First-principles data

Calculations on CsTmCrO4 (space group Imm2) with PBE+U yield an enthalpy of formation of -2.64 eV atom⁻¹.

With PBE+D3, we obtain for In2PAs (space group No. 115) a lowest q = 0 optical phonon frequency ν_opt (minus sign if imaginary) of 56.47 cm⁻¹.